Calculations on KCdFBrCl [Pm] with HSEsol (remark: doubtful: it includes the strain energy of another functional's geometry) yield an energy relative to the composition-weighted average of KCdFCl2 and KCdFBr2 in their P21/m forms of 2.199 meV atom⁻¹.